Calculated properties

Formula; System; Theory; Remark; Bond distance R(C–H) [angstrom]; Bond distance R(C–O) [angstrom]; Bond distance R(C–C) [angstrom]; Length of the C-O bond to the substrate [angstrom]; Height h above the top non-H atom of the adsorbate-free slab [angstrom]
α-cristobalite SiO2(101) with 4.9 single silanols per nm²; "C atom (in C4H8O; bonded to H, O and C, and to O of the surface) of reacted butanal (turned into C4H9O2 (with OH from the slab, on Si)), coverage 0.61 per nm²"; r²SCAN+rVV10; other products may be lower; 1.10; 1.42; 1.51; 1.41; 0.9